Calculated properties

- bare β-Ga2O3(010), F atom (bonded to 2 Ga of the surface) of reacted HF (split into F (on Ga) and H (on O)), coverage 0.73 per nm²: r2SCAN+rVV10 (remark: the surface is metastable, as it has a lower form; other products may be lower) shortest adsorbate–surface F–Ga distance 1.89 angstrom, longest F–Ga(surf) bond length 1.97 angstrom, height along the surface normal, measured from the adsorbate-free slab's topmost heavy atom 1.0 angstrom